First-principles data

At the MACE-MPA-0 (machine-learned potential) level, MgNb₂O₆ (Amm2, no. 38) shows a G_VRH of 14.21 GPa, a Young's modulus (Voigt–Reuss–Hill average) of 38.68 GPa, a Poisson's ratio ν_H in the Hill approximation of 0.361, a polycrystalline longitudinal sound velocity of 4.524 km/s, a polycrystalline transverse sound velocity of 2.108 km/s and a θ_D from elastic constants of 271.3 K.

At the DFT (PBEsol) level, Cs₂AgAuTe₂ (P-6m2, no. 187) shows a G_VRH of 15.06 GPa, a Young's modulus (Voigt–Reuss–Hill average) of 38.56 GPa, an elastic tensor component C11 of 70.37 GPa, an elastic tensor component C12 of 36.71 GPa, an elastic tensor component C13 of 11.25 GPa and an elastic tensor component C33 of 33.63 GPa.

According to DFT (PBEsol), BaGa₂Se₄ (I4/m, no. 87) has a G_VRH of 7.08 GPa, a Young's modulus (Voigt–Reuss–Hill average) of 19.01 GPa, an elastic tensor component C11 of 42.20 GPa, an elastic tensor component C12 of 16.59 GPa and an elastic tensor component C13 of 2.59 GPa.

At the DFT-LDA level, SrCaAgBi (F-43m, no. 216) shows a G_VRH of 22.71 GPa, a Young's modulus (Voigt–Reuss–Hill average) of 58.06 GPa, an elastic tensor component C11 of 74.26 GPa, an elastic tensor component C12 of 28.39 GPa, an elastic tensor component C44 of 22.56 GPa and a Poisson's ratio ν_H in the Hill approximation of 0.279.

According to MACE-MPA-0 (machine-learned potential), Li2In2TeSe3 (C2) has a G_VRH of 14.34 GPa, a Young's modulus (Voigt–Reuss–Hill average) of 36.77 GPa, a Poisson's ratio ν_H in the Hill approximation of 0.282, a polycrystalline longitudinal sound velocity of 3.265 km/s, a polycrystalline transverse sound velocity of 1.799 km/s and a θ_D from elastic constants of 195.4 K.

According to MACE-MPA-0 (machine-learned potential), Li2Pb (Cmcm) has a G_VRH of 15.64 GPa, a Young's modulus (Voigt–Reuss–Hill average) of 38.95 GPa, a Poisson's ratio ν_H in the Hill approximation of 0.245, a polycrystalline longitudinal sound velocity of 2.809 km/s, a polycrystalline transverse sound velocity of 1.633 km/s and a θ_D from elastic constants of 195.9 K.

According to PET-OMat-S (machine-learned potential), Mg3Zn3S4Te2 (P3m1) has a G_VRH of 20.12 GPa, a Young's modulus (Voigt–Reuss–Hill average) of 53.03 GPa, an elastic tensor component C11 of 75.31 GPa, an elastic tensor component C12 of 34.69 GPa, an elastic tensor component C13 of 29.50 GPa and an elastic tensor component C33 of 100.2 GPa.

At the PET-OMat-S (machine-learned potential) level, ordered FeSn₁.₅Si₀.₅ (I4mm, no. 107) shows a G_VRH of 35.44 GPa, a Young's modulus (Voigt–Reuss–Hill average) of 92.20 GPa, a maximum phonon frequency at Γ (simulation cell) of 284.6 cm-1, a ΔH_mix relative to FeSi₂ (P4/mmm) and FeSn₂ (P4/mmm) of 95.91 meV atom⁻¹ and a Poisson's ratio ν_H in the Hill approximation of 0.301.

According to PET-OMAD-S+D3(BJ) (machine-learned potential), CdGaAsS (R3m, no. 160) has a G_VRH of 25.87 GPa, a Young's modulus (Voigt–Reuss–Hill average) of 68.78 GPa, an elastic tensor component C11 of 105.1 GPa, an elastic tensor component C12 of 47.55 GPa, an elastic tensor component C13 of 43.77 GPa and an elastic tensor component C33 of 125.5 GPa.

At the DFT (PBEsol) level, Ba₂ScBiO₆ (Fm-3m, no. 225) shows a G_VRH of 85.34 GPa, a Young's modulus (Voigt–Reuss–Hill average) of 211.7 GPa, an elastic tensor component C11 of 258.9 GPa, an elastic tensor component C12 of 74.12 GPa and an elastic tensor component C44 of 80.95 GPa.

At the MACE-MPA-0 (machine-learned potential) level, TiVC₂ (P6₃/mmc, no. 194) shows a G_VRH of 193.5 GPa, a Young's modulus (Voigt–Reuss–Hill average) of 484.9 GPa, an elastic tensor component C11 of 595.0 GPa, an elastic tensor component C12 of 179.4 GPa, an elastic tensor component C13 of 226.0 GPa and an elastic tensor component C33 of 496.3 GPa.

According to PET-OMAD-S (machine-learned potential), RbLiWO₄ (I-4, no. 82) has a G_VRH of 11.00 GPa, a Young's modulus (Voigt–Reuss–Hill average) of 27.85 GPa, an elastic tensor component C11 of 48.69 GPa, an elastic tensor component C12 of 13.49 GPa, an elastic tensor component C13 of 12.40 GPa and an elastic tensor component C33 of 20.63 GPa.